DFT results

Compound & Symmetry & Method & Remark & ω$_{max}$(Γ) [cm-1] \\
\hline
BiIn$_2$Sr & Pmmn, no. 59 & DFT-PBEsol & without LO-TO splitting & 140 \\
Bi$_2$RhY & P4/nmm, no. 129 & DFT-PBEsol & without LO-TO splitting & 153 \\
Ta2Nb2CN & P3m1 & DFT-PBEsol & without LO-TO splitting & 653 \\
Zr$_2$AsN & P4/mmm, no. 123 & PET-OMat-S (machine-learned potential) & without LO-TO splitting & 351 \\
Sn$_2$Pb$_3$S$_3$Se$_2$ & I4mm, no. 107 & DFT-PBEsol & without LO-TO splitting & 205 \\
Cu8Si & I4/mmm & DFT-PBEsol & without LO-TO splitting & 279 \\
RhLa$_2$As$_2$ & P6$_3$/mmc, no. 194 & PET-MAD-S 1.6 (machine-learned potential) & without LO-TO splitting & 214 \\
Rh$_2$BaSb & R$\bar{3}$m, no. 166 & PET-OMat-S (machine-learned potential) & without LO-TO splitting & 199 \\